Computed values

According to r2SCAN, Ag3AuSeS (space group #199) has a formation enthalpy of -0.14 eV per atom. At the r2SCAN level, ZrTa5Nb6 (space group #71) shows a CIE L* of 73, an a* value of 8, a yellowness (b*) of -3 and a CIELAB chroma of 9. According to r2SCAN+rVV10, LiCuGa2Te4 (space group #82) has an electron effective mass of 0.26 m₀. According to r2SCAN + spin-orbit coupling, C2HCuN4O2 (space group P212121) has a magnitude of the valence-band spin splitting of 32 meV and a conduction band spin-splitting energy of 10 meV. At the HSE06 level, FePd2Te2 (space group #72) shows a computed bandgap energy of 0.00 eV. According to r2SCAN, Ti3CrC2As2 (space group P3m1) has a mean atoms-in-molecules (AIM) charge on Ti of 1.61 e, a mean atoms-in-molecules (AIM) charge on Cr of 1.15 e, a mean atoms-in-molecules (AIM) charge on C of -1.89 e and a mean atoms-in-molecules (AIM) charge on As of -1.09 e. At the r2SCAN+U+rVV10 level, Rb2MgMnBr6 (space group #166) shows a DOS effective mass m_d* of the conduction band of 0.54 m₀, an effective density of states in the conduction band at 300 K of 1e+19 per cm³, a separation between the lowest conduction band and the next one of the same spin of 0.17 eV, a hole effective mass of 2.1 m₀, a hole DOS mass m_dh of 3.7 m₀ and a N_v at 300 K of 1.8e+20 per cm³. According to r2SCAN+rVV10, RbLaGe2Cl8 (space group P-1) has a formation enthalpy of -1.75 eV per atom.